formula & space group & system & functional & remark & result \\
\hline
NaTlIn$_4$ & Immm & - & r²SCAN & - & D$_{calc}$ 7.11 g/cm³; decomposition energy (negative if stable) 28 meV atom⁻¹; cohesive energy E$_c$ 2.23 eV per atom; electronic density of states at the Fermi level N(E$_F$) 0.43 per eV per atom \\
K$_2$RuNb$_3$O$_{11}$ & P1 & - & r²SCAN & - & B$_0$ 155 GPa \\
Mn$_4$AsPo$_2$ & I4/mmm & - & r2SCAN with spin-orbit coupling in second variation & - & r2SCAN orbital moment on the atom with the largest magnetic moment 0.048 μB \\
FeCrO$_4$ & I4$_1$md & - & r2SCAN+U & - & current spin polarization along the optimal direction 0.00 %; maximum altermagnetic spin splitting 0.00 eV; mean altermagnetic spin-splitting energy ⟨ΔE⟩ 0.000 eV; energy gain of the most stable altermagnetic configuration over the lowest non-altermagnetic one -128.6 meV per magnetic atom \\
CoTi$_2$WN$_5$ & Cm & - & HSE06 & - & E$_{form}$ -0.87 eV per atom \\
Si$_2$CO$_2$ & I4$_1$/amd & - & r2SCAN+rVV10 & - & E$_{form}$ -1.72 eV per atom \\
Cd$_3$TeO$_5$ & P2$_1$/c & - & r2SCAN+rVV10 & - & cell volume per atom 14.2 Å3/atom \\
argutite (GeO$_2$) & - & - & AFQMC on cohesion (against r2SCAN) & - & auxiliary-field quantum Monte Carlo correction to the cohesive energy 0.07 eV per atom \\
Na2BaSiO4 & I-42m & - & diffusion Monte Carlo on cohesion (with LDA's fixed nodes) & - & cohesive energy E$_{coh}$ from diffusion quantum Monte Carlo 5.20 eV per atom \\
Ag3(PF6)Te & R-3 & - & r²SCAN & - & cell volume per atom 15.9 Å3/atom \\
Zr$_3$As$_2$Se$_4$ & Immm & - & r2SCAN+D4 & - & E$_{form}$ -1.37 eV per atom \\
HfO(NO$_3$)$_2$ & P$\bar{1}$ & - & r2SCAN+rVV10 & - & cell volume per atom 13.1 Å3/atom \\
Ca$_4$Ru$_3$VO$_{14}$ & C2 & - & r2SCAN+U & - & D$_{calc}$ 4.67 g/cm³; decomposition energy (negative if stable) 51 meV atom⁻¹ \\
CsAgFeCrV$_2$O$_9$ & P2$_1$/m & - & r2SCAN+U & the magnetic order is undecided & magnetization M 0.13 μB/atom \\
Mg2BeSi3N6 & P1 & - & r2SCAN, from the elastic constants & - & polycrystalline longitudinal sound velocity 10.89 km/s; polycrystalline shear wave velocity v$_s$ 6.42 km/s; Θ$_D$ (elastic) 990 K \\
PtO$_2$ & Pnma & spin-restricted & r²SCAN & - & cell volume per atom 11.3 Å3/atom \\